First-principles data

compound  symmetry  theory  mean atomic volume [Å3/atom]
KNa2YBr5Cl  P1  PET-MAD-S 1.6 (machine-learned potential)  32
Pd2NiTe6  P-31m  r²SCAN+rVV10  24